the first transition state in the aqueous cleavage of the Si-O bond of SiF3-OAl(OH)2(H2O) (a cluster model of a silicate of Al) by H3PO4, 3 further explicit waters, etchant at 1 mol/L, associative path; at this point: Si-O forms and H transfer by B3LYP-D4/C-PCM → Si-O distance (bond to the leaving group) 1.561 Å, magnitude of the imaginary frequency 41 cm-1, Si-O distance (forming bond) 2.378 Å, angle between the forming bond and the bond to the leaving group 87 degrees
the first intermediate in the aqueous cleavage of the Si-O bond of SiF3-OZr(OH)3 (a cluster model of a silicate of Zr) by H3PO4, 3 further explicit waters, etchant at 1 mol/L, associative path; at this point: adduct by B3LYP-D4/C-PCM → Si-O distance (bond to the leaving group) 1.637 Å
TS2 structure on the Si–O cleavage pathway of Si(OH)<sub>2</sub>F-OSi(OH)<sub>3</sub> (a molecular model of SiO<sub>2</sub>) reacting with H<sub>3</sub>PO<sub>4</sub> in water, no further explicit waters, etchant at 1 mol/L, associative path; at this point: H transfer by B3LYP-D4/C-PCM → Si-O distance (bond to the leaving group) 1.832 Å, magnitude of the imaginary frequency 639 cm-1
second transition state in the aqueous acid hydrolysis of the Si-O bond of SiF<sub>3</sub>-OSi(OH)<sub>3</sub> (a cluster model of SiO<sub>2</sub>) by H<sub>3</sub>O⁺, no further explicit waters, etchant at 1 mol/L, associative path; at this point: Si-O breaks and H transfer by B3LYP-D4/C-PCM → Si-O distance (bond to the leaving group) 2.151 Å, magnitude of the imaginary frequency 255 cm-1
homogeneous gas-phase protolytic reaction between SiH<sub>2</sub>IOH and H<sub>2</sub>O producing SiH<sub>2</sub>(OH)<sub>2</sub> and HI by ωB97X-D3(BJ) → Si-O distance (new bond in the first product) 1.65 Å, Si-O Mayer bond order (new bond in the first product) 1.20, Hirshfeld charge on the Si in the first product 0.46 e, H-I distance (new bond in the second product) 1.61 Å, H-I Mayer bond order (new bond in the second product) 0.99
[Si(OCH<sub>3</sub>)<sub>3</sub>(CH<sub>2</sub>CH<sub>2</sub>CH<sub>3</sub>)···cyclo-(NHSiH<sub>2</sub>NHSiH<sub>2</sub>)]‡ transition state on the gas-phase pathway to Si(OCH<sub>3</sub>)<sub>2</sub>(CH<sub>2</sub>CH<sub>2</sub>CH<sub>3</sub>)(NHSiH<sub>2</sub>NHSiH<sub>2</sub>OCH<sub>3</sub>), singlet path, step 2 of 2; second reactant: a molecular model of a silazane ring of two Si; surface modeled: silicon nitride by ωB97X-D3(BJ) → Si-O distance (bond that the reaction forms) 1.75 Å, Si-O Mayer bond order (bond that the reaction forms) 0.77
the second transition state in the aqueous cleavage of the Si-O bond of Si(CH2CH2CF3)(CH3)2-OSiH3 (a cluster model of a silylated oxide or low-k film) by F⁻, 3 further explicit waters, etchant at 1 mol/L, associative path; at this point: Si-O breaks by B3LYP-D4/C-PCM → Si-O distance (bond to the leaving group) 2.308 Å, magnitude of the imaginary frequency 97 cm-1
first transition state in the aqueous cleavage of the Si-O bond of Si(OH)F2-OH by HO2⁻ (keeping its O-O bond), 3 further explicit waters, etchant at 1 mol/L, associative path; at this point: Si-O forms by B3LYP-D4/C-PCM → Si-O distance (bond to the leaving group) 1.611 Å, magnitude of the imaginary frequency 86 cm-1, Si-O distance (forming bond) 2.782 Å, angle between the forming bond and the bond to the leaving group 74 degrees
intermediate in the aqueous cleavage of the Si-O bond of Si(OH)2-O in the ring Si(OH)2O(SiH2O)4 (a cluster model of SiO2) by water (helped by NH3), 3 further explicit waters, etchant at 1 mol/L, associative path; at this point: adduct by B3LYP-D4/C-PCM → Si-O distance (bond to the leaving group) 1.812 Å
second transition state in the aqueous cleavage of the Si-O bond of SiF-O at a bridgehead of the cage Si(OSiH2O)3SiH (a cluster model of SiO2) by F⁻, 3 further explicit waters, etchant at 1 mol/L, associative path; at this point: Si-O breaks by B3LYP-D4/C-PCM → Si-O distance (bond to the leaving group) 2.306 Å, magnitude of the imaginary frequency 191 cm-1
sixth transition state in the aqueous cleavage of the Si-O bond of Si(NH2)(OH)2-OSiH3 (a cluster model of silicon oxynitride) by H3PO4 with H3O⁺, 3 further explicit waters, etchant at 1 mol/L, its parts already together, associative path; at this point: Si-O breaks by B3LYP-D4/C-PCM → Si-O distance (bond to the leaving group) 2.369 Å, magnitude of the imaginary frequency 132 cm-1
the first intermediate in the aqueous cleavage of the Si-O bond of Si(OSiH3)3-OH (a cluster model of SiO2) by water (helped by ethylenediamine), 3 further explicit waters, etchant at 1 mol/L, associative path; at this point: adduct by B3LYP-D4/C-PCM → Si-O distance (bond to the leaving group) 1.660 Å
fourth transition state in the aqueous cleavage of the Si-O bond of SiF3-OZr(OH)3 (a cluster model of a silicate of Zr) by water, 3 further explicit waters, in pure water, associative path; at this point: H transfer by B3LYP-D4/C-PCM → Si-O distance (bond to the leaving group) 1.842 Å, magnitude of the imaginary frequency 539 cm-1
TS3 (Si(OSiH<sub>3</sub>)<sub>2</sub>(OCH<sub>3</sub>)-OSiH<sub>3</sub> + H<sub>3</sub>PO<sub>4</sub>, Si–O cleavage path, SiO<sub>2</sub> cluster model, aq.), 3 further explicit waters, etchant at 1 mol/L, associative path; at this point: Si-O breaks by B3LYP-D4/C-PCM → Si-O distance (bond to the leaving group) 2.160 Å, magnitude of the imaginary frequency 65 cm-1
first intermediate in the aqueous cleavage of the Si-O bond of SiF2-O in the ring SiF2O(SiH2O)3 (a cluster model of SiO2) by H3PO4, 3 further explicit waters, etchant at 1 mol/L, associative path; at this point: adduct by B3LYP-D4/C-PCM → Si-O distance (bond to the leaving group) 1.640 Å
third intermediate (INT3) in the aqueous HF cleavage of the Si-O bond of SiF<sub>3</sub>-OSiH<sub>3</sub>, a cluster model of SiO<sub>2</sub>, 4 further explicit waters, etchant at 1 mol/L, associative path; at this point: adduct by B3LYP-D4/C-PCM → Si-O distance (bond to the leaving group) 1.893 Å
second intermediate (Int2) for HF<sub>2</sub>⁻ attack on SiF<sub>3</sub>-OSi(OH)<sub>3</sub> (a cluster representing SiO<sub>2</sub>) leading to Si–O bond rupture in water, 6 further explicit waters, etchant at 1 mol/L, associative path; at this point: adduct by B3LYP-D4/C-PCM → Si-O distance (bond to the leaving group) 1.722 Å